First-principles data

According to DFT-HSE06, In$_4$Al$_2$NAs$_5$ (space group P3m1, no. 156) ((0001)-plane biaxial strain: -2%) has a calculated VBM–CBM gap of 0.00 eV.